Calculated properties

## MgZrTeO6 (P-31c), absolute temperature 600 K
r2SCAN meta-GGA results
lattice thermal conductivity κL of an individual 100 nm crystallite along the a axis: 2.3 W/m·K
single-grain lattice thermal conductivity κl (b axis, 100 nm grain): 2.3 W/m·K
κL ∥ c (within one 100 nm grain): 1.5 W/m·K

## Co(VO)2(PO4)2 (P2_1/c), absolute temperature 600 K
r²SCAN+U results
lattice thermal conductivity κL of an individual 100 nm crystallite along the a axis: 2.5 W/m·K
single-grain lattice thermal conductivity κl (b axis, 100 nm grain): 2.4 W/m·K
κL ∥ c (within one 100 nm grain): 2.1 W/m·K

## Ba5Zn2(BO3)4F2 (C2/c), absolute temperature 300 K
r2SCAN meta-GGA results
lattice thermal conductivity κL of an individual 100 nm crystallite along the a axis: 1.1 W/m·K
single-grain lattice thermal conductivity κl (b axis, 100 nm grain): 0.86 W/m·K
κL ∥ c (within one 100 nm grain): 0.90 W/m·K

## Ba2CaTe3 (P-3m1), absolute temperature 600 K
r²SCAN+rVV10 results
lattice thermal conductivity κL of an individual 100 nm crystallite along the a axis: 1.5 W/m·K
single-grain lattice thermal conductivity κl (b axis, 100 nm grain): 1.5 W/m·K
κL ∥ c (within one 100 nm grain): 1.6 W/m·K